Simulation summary

α-cristobalite SiO2(101) with a single-silanol density of 4.9 nm⁻², reaction O-GeF3* + H2O → O-GeF2(OH)* + HF (co-reactant's ligand exchange; following O-H* + GeF4 → O-GeF3* + HF; the grafted Ge is bonded to one O of the surface), 1.63 nm² supercell
functional: HSE06-D3(BJ)//r2SCAN+rVV10
slab LUMO energy relative to vacuum after the reaction step (any gaseous product removed): -1.89 eV